Simulation summary

We ran r2SCAN+rVV10 on O₂ on fluorinated MgO(111) exposing 13.1 bridging F per 100 Å² (intact molecule, surface coverage 1.09 nm^-2) and found that its shortest nonbonded O···Mg distance between adsorbate O and surface Mg is 3.57 angstrom and its largest Δd(O-O) on adsorption is 0.000 angstrom.